Computed values

In7PbO12 (space group P1), middle pair by MACE-MPA-0+D3(BJ) (machine-learned potential) -> pairwise interaction energy ΔE_int (positive = repulsive) 0.078 eV
ZrPt2S6 (space group C2/m), two-dimensional (2D) nanosheet, layer count 1 by r2SCAN+D3(BJ) -> electron affinity (EA) 4.9 eV
Mg2SeIBr (space group C2/m) by SCAN (remark: doubtful: it includes the strain energy of another functional's geometry) -> Mg2SeI2–Mg2SeBr2 mixing energy (P-3m1 endmembers as reference) -0.940 meV per atom
Sn3Ge2Si (space group Cm) by DFT-HSE06 -> calculated electronic band gap 0.4 eV
LiTaRuSi (space group F-43m), neutral Si-on-Ru antisite, supercell of 32 atoms by HSEsol (remark: doubtful: the moment doesn't fit the electron count, so bands are partly filled on this k-mesh) -> calculated ε(lowest unoccupied) − ε(highest occupied) 0.000 eV, net spin magnetisation per cell 3.495 μB, maximum spin magnetic moment on a single atom 0.433 μB
NbRu2Cu (space group P4/mmm) by DFT-r2SCAN -> density of states within about 0.4 eV of the Fermi energy 0.866 states/eV per atom
YHfPt4Ga2 (space group P-6m2), (11-20) surface, 8.6 Å film by HISS -> density of states within about 0.2 eV of the Fermi energy 0.455 states/eV per atom
Cu3NiTe3Se (space group R3m) by DFT-r2SCAN -> crystal density 6.407 g cm⁻³, mean nearest-neighbor separation 2.419 Å, unit-cell parameter a 7.997 Å, c lattice constant 9.984 Å, average distance from Te to its 4 nearest neighbors 2.539 Å, average distance from Se to its 4 nearest neighbors 2.354 Å
digallium pentatelluride (space group C2/m) by PET-OMAD-S+D3(BJ) (machine-learned potential) -> GH 20.93 GPa, Young's modulus (Voigt–Reuss–Hill average) 52.19 GPa, highest zone-center phonon frequency of the computed cell 241.3 1/cm, Poisson's ratio (Voigt–Reuss–Hill average) 0.247
Cd2Ge2PSb3 (space group C2) by PET-OMAD-S (machine-learned potential) -> V/N 28 Å^3/atom
Hf3NbN4 (space group R-3m) by DFT-PBEsol -> bulk modulus 293 GPa
WRh(110) surface (space group P4/mmm), thickness t = 11.6 Å by DFT-r2SCAN -> density of states within about 0.2 eV of the Fermi energy 0.730 states/eV per atom